formula  space group  method  remark  formation energy referenced to the C2/m phases of AlNbO4 and VNbO4 [meV per atom]
aluminum vanadium niobium oxide AlVNb2O8  #8  DFT-LDA  doubtful: it includes the strain energy of another functional's geometry  7.754